Computed values

Within r²SCAN+rVV10, CrNaRbSe2 (space group P21/m, #11) is found to have a density of 4.05 g/cm³, a formation energy with respect to competing phases of 79 meV per atom and an E_coh of 3.26 eV atom⁻¹. Na2Mn(SeO4)2·2H2O (space group P21/c, #14) was studied in r²SCAN+U, where its density equals 3.29 g/cm³ and its formation energy with respect to competing phases equals 1 meV per atom. Experiment gives it a density of 3.25 g/cm³ (pycnometry).